crystal & space group & case & functional & bulk modulus [GPa] \\
\hline
W3HfC2N2 & R-3m & lattice fixed to that of HfTi3C2N2 & PBEsol & 398 \\
NiWAs2 & P63/mmc & on the lattice of NiWP2 & PBEsol & 319 \\
In2ZnTi & P4/mmm & - & WC & 98 \\
NaKPH & P3m1 & - & PET-OMat-S (machine-learned potential) & 16 \\